First-principles data

[r2SCAN+D3(BJ)] AgZrSe2 in P-3m1, #164: volume per atom = 21.2 A^3/atom
[PBEsol] GaAl3As2PSb in Pm, #6: volume per atom = 23.7 A^3/atom